{"formula": "BiCl3", "case": "2D form", "xc": "GGA-PBEsol", "ionization potential [eV]": 7.70}
{"formula": "LaAlO3", "sg": "P2_1/m, monoclinic", "xc": "GGA-PBEsol", "enthalpy of formation [eV per atom]": -3.34, "expt.": "La2Al2O6 (R-3c): formation enthalpy -3588 kJ/mol (298 K)"}
{"formula": "LaYO3", "sg": "P3m1, trigonal", "case": "P = 10 GPa", "xc": "PW91", "calculated band-gap energy [eV]": 4.14}
{"formula": "Pt3Pd3GeSi2", "sg": "Amm2, orthorhombic", "case": "(001)-plane biaxial strain: -1.2%", "xc": "revPBE", "average DOS within approximately ±0.2 eV of the Fermi level [states/eV per atom]": 0.199}